Computed values

Crystal & Symmetry & Functional & Remark & Top optical phonon [cm⁻¹] \\
\hline
LaTaSi & P4/nmm & DFT-PBEsol & without LO-TO splitting & 325 \\